{"compound": "monoclinic HfO2", "system": "strontium–zirconium complex (Sr_Hf–Zr_Hf), charge -1, spin 1/2, about C1 symmetry, nucleus: Hf with 7 O at 2.03 to 2.28 Å, 3.89 Å from the atom with the most spin", "method": "DD-PBE0 on HSE06 geometries", "remark": "the isotropic part lacks core polarization", "isotropic hyperfine coupling constant of ¹⁷⁷Hf [MHz]": 7.69, "dipolar ¹⁷⁷Hf hyperfine coupling constant T (A∥ = a_iso + 2T) [MHz]": 3.40}